crystal; system; theory; remark; d(O–C) [angstrom]; O–In bond length to the surface [angstrom]; height along the surface normal, measured from the adsorbate-free slab's topmost heavy atom [angstrom]
hydroxylated bixbyite In2O3(111), with 3.4 bridging OH per nm²; O atom (bonded to C, and to In of the surface) of intact adsorbed HCOOH, coverage 0.56 per nm²; r2SCAN+rVV10; at best metastable, as a reacted form is lower; 1.34; 2.12; 0.6